Crystal, Space group, System, Method, Result
ordered WTe₁.₇₅Se₀.₂₅, "Cm, #8", -, rev-vdW-DF2, formation energy -0.1 eV per atom
SrPd5Ga2, Immm, -2.4% biaxial strain in the (100) plane, r2SCAN meta-GGA, longest distance from Sr to its first shell of neighbours 4.098 Å; strain normal to the (100) plane 2.797 %